First-principles data

## Cu [Fm-3m], Co randomly substituted for Cu, 12.0 for every 100 sites of the host lattice, starting from ferromagnetic order
LDA on PBEsol geometries results
remark: from only two cells
mean absolute local magnetic moment: 0.14 μ_B
maximum absolute atomic magnetic moment: 1.40 μ_B